Simulation summary

With r²SCAN+rVV10, we obtain for an anatase cell of 16 TiO2 units in which gadolinium replaces 1 of the titanium atoms and fluorine replaces 1 of the oxygen atoms (Pm-symmetry configuration, lowest in energy of those found, stress σ = 0) (remark: not checked against measurements) a mean Ti–X distance (X = bonded atom) of 1.942 Å, an ECN of Ti of 5.8, a mean Gd–X distance (X = bonded atom) of 2.218 Å and an ECN of Gd of 5.8.
With r²SCAN+rVV10, we obtain for TiO2 in the rutile structure with Ga on 1 of the Ti sites and Li on 1 of the interstitial sites in 16 formula units (most stable of the configurations tested, unstressed, monoclinic Cm) (remark: not checked against measurements; the rutile cell can't hold a distortion that may lower it) a mean Ti–X distance (X = bonded atom) of 1.946 Å, a minimum bond length around Ti of 1.810 Å, an ECN of Ti of 5.7, a largest deviation of Ti from its ideal lattice site of 0.27 Å, a mean Ga–X distance (X = bonded atom) of 1.972 Å and a minimum bond length around Ga of 1.969 Å.
Calculations on anatase TiO2 with 1 La for Ti and 1 Sb for Ti in 16 formula units (lowest arrangement found, stress-free, space group P1) with r²SCAN+rVV10 (remark: not checked against measurements) yield a mean Ti–X distance (X = bonded atom) of 1.940 Å, an ECN of Ti of 5.7, a mean Sb–X distance (X = bonded atom) of 1.989 Å, an ECN of Sb of 6, a mean La–X distance (X = bonded atom) of 2.308 Å and an ECN of La of 5.8.